{"formula": "amorphous SiO2 with an OH coverage of 4.1 nm⁻²", "case": "etch step (*O)2Si(OH)2 + H2O(g) → (*O)Si(OH)3 + *OH (H2O breaking the Si-O back bond, with a neighbouring group of the surface as the proton's relay), at a site where one Si atom starts bonded to O at 1.60, O at 1.63, O at 1.64, O at 1.64 Å, 1.45 nm² cell", "xc": "r²SCAN+rVV10", "remark": "one patch of a glass that a learned potential made; one site of one small amorphous model; the surface is metastable, as it has a lower form", "lower bound on the imaginary frequency of the transition state [1/cm]": 37}